DFT results

Formula; Case; Theory; Remark; Result
bare a-InGaZnO4 surface; "C atom (in C4H10Ga; bonded to 2 H, C and Ga; C-C 1.53 Å, C-Ga 1.96 Å) of reacted GaEt3 (split into C4H10Ga (on O) and C2H5 (on Ga)), surface concentration Γ = 0.86 nm⁻²"; r2SCAN on r2SCAN+rVV10 geometries; "one small patch, and a learned potential made the glass; other products may be lower"; "Bader charge of C (ground state) -0.36 e; Bader charge of C (with the core hole, counting its charge) -1.20 e; adsorbate's gain of Bader electrons with the core hole (which overstates the charge transfer) 0.19"
amorphous SiO2 bearing 4.1 OH groups per square nanometer; "C atom (in a molecule with no bond to the surface; bonded to 3 H and Si; one of 3 alike) of intact adsorbed SiMe3(NMe2), surface concentration Γ = 0.69 nm⁻²"; r2SCAN on r2SCAN+rVV10 geometries; "one small patch, and a learned potential made the glass; the surface is metastable, as it has a lower form"; "Bader charge of C (ground state) -0.67 e; Bader charge of C (with the core hole, counting its charge) -1.39 e; adsorbate's gain of Bader electrons with the core hole (which overstates the charge transfer) 0.04; range of the initial-state C 1s shifts over the like atoms (highest less lowest) 0.07 eV"